First-principles data

compound  symmetry  system  functional  remark  electron affinity χ [eV]  lab value
Mo2STe3  Pmn21  sheet, 1 layer  rev-vdW-DF2  doubtful  3.8  -
monoclinic Sb2Se3  P21/c  freestanding sheet, 1 ML  HSE06+D3(BJ)  -  3.6  Sb2Se3 (Pnma): electron affinity 4.15 eV
cubic NaLi2Sb  Fm-3m  (110)-oriented surface, 12.0 Å slab  HSE  -  2.8  -
trigonal ScAgSe2  P-3m1  (10-10)-oriented surface, 13.4 Å slab  LAK  -  4.4  -
orthorhombic AuSn4Sb3  Pmn21  (110)-oriented surface, 12.0 Å slab  r2SCAN+SOC  -  4.3  -
monoclinic Sr2VN3  C2/c  (001)-oriented surface, 18.3 Å slab  rMS-RPBEl  -  1.8  -
AgInSe2  -  (11-20) slab, thickness ≈ 9 Å, indices referred to the ordered cell, S substituted for the outermost Se  DFT-LDA  -  5.1  -
TlCdInBr6  -  (11-20) slab, roughly 10 angstroms thick  DFT-LDA  -  4.3  -